{"compound": "NiRh2YSi2", "space_group": "Imma, no. 74", "system": "gold substitutional on nickel, 1 in 6", "method": "HSE06", "substitutional energy [eV]": 1.4}
{"compound": "AgC2N2H4S", "space_group": "P-1, no. 2", "system": "zinc substitutional on silver, 1 in 6", "method": "WC", "remark": "doubtful: it includes the strain energy of another functional's geometry", "substitutional energy [eV]": 0.7}
{"compound": "Ru2ZnO6", "space_group": "P42/mnm", "system": "Ir substituting for Ru, 1 in 8", "method": "vdW-DF2", "remark": "doubtful: it includes the strain energy of another functional's geometry", "substitutional energy [eV]": 0.9}
{"compound": "Pd", "space_group": "Fm-3m", "system": "Re substituting for Pd, 1 in 27", "method": "r2SCAN", "substitutional energy [eV]": -0.1}
{"compound": "HgPd5P", "space_group": "P4/mmm, no. 123", "system": "gold substitutional on mercury, 1 in 4", "method": "HSE06", "remark": "doubtful: it includes the strain energy of another functional's geometry", "substitutional energy [eV]": 0.8}
{"compound": "Ti2ZrCaO7", "space_group": "C2, no. 5", "system": "phosphorus substitutional on oxygen (site 3 of 4), 1 in 21", "method": "r2SCAN+D3(BJ)-ATM", "remark": "doubtful: it includes the strain energy of another functional's geometry", "substitutional energy [eV]": 6.2}
{"compound": "CuRb4Si2O7", "space_group": "P-1, no. 2", "system": "sulfur substitutional on oxygen (site 3 of 4), 1 in 14", "method": "HSE06", "substitutional energy [eV]": 2.4}
{"compound": "Zr2Se", "space_group": "P6_3/mmc, no. 194", "system": "chlorine substitutional on selenium, 1 in 8", "method": "PBEsol", "substitutional energy [eV]": 0.8}